Calculated properties

Q: What does optB88-vdW//rev-vdW-DF2 give for cyclo[C(CH2CH3)CH2CH2CH2CH] adsorbed on Ru(0001) (remark: the same calculation in rev-vdW-DF2 missed its lab check on binding energies)?
A: The harmonic free energy of adsorption at 10 Pa (200 °C) is -0.18 eV, the harmonic free energy of adsorption at 10 Pa (300 °C) is 0.10 eV and the harmonic free energy of adsorption at 10 Pa (400 °C) is 0.39 eV.